Computed values

Compound, Space group, System, Theory, Remark, Result
Mo2SnHfO10, "P-1, no. 2", -, r2SCAN, -, mean electron mass 1.85 m_e
PbBiBa2S6, "P4/mmm, no. 123", -, BLYP, -, calculated band gap 0.00 eV
MgAl2Nb6C3, Cm, Cm order with 33% unlike pairs, HSE06, doubtful: it includes the strain energy of another functional's geometry, energy of formation -0.57 eV/atom
TlBr2I, "P63/mmc, no. 194", -, PBEsol, -, elastic constant C44 -0.48 GPa